Calculated properties

## trigonal KSrBiI6 (No. 149)
r2SCAN+SOC results
remark: doubtful
mean electron effective mass: 1.07 m_e

## ScAl4Sb2P3 (P1)
PBEsol results
mean electron effective mass: 0.54 m_e

## monoclinic BaCa3MgTe5 (No. 8)
BEEF-vdW results
remark: doubtful
mean electron effective mass: 0.42 m_e

## orthorhombic RbCa3ZnPAs2 (No. 25)
PBEsol results
remark: doubtful: the gap is so narrow that the bands may be inverted
mean electron effective mass: 0.21 m_e

## trigonal Zn6SeTe5 (No. 156)
PBEsol results
mean electron effective mass: 0.11 m_e

## monoclinic K2SnHfTe2Se2 (No. 10)
mBEEF results
remark: doubtful
mean electron effective mass: 0.69 m_e

## monoclinic Pb4Hg2Se4TeS (No. 8)
r2SCAN results
remark: doubtful: the gap is so narrow that the bands may be inverted
mean electron effective mass: 0.22 m_e

## BeNa2SiSe4 (I-4)
r2SCAN+D4 results
mean electron effective mass: 0.27 m_e

## half-Heusler TiIrSb (No. 216)
LDA results
mean electron effective mass: 0.61 m_e

## trigonal Ca3SeTe2 (No. 164)
MS0 results
mean electron effective mass: 0.39 m_e

## trigonal CsYCdI6 (No. 149)
r2SCAN results
mean electron effective mass: 0.80 m_e

## HgZn4SeTe4 (R3m)
r2SCAN results
mean electron effective mass: 0.08 m_e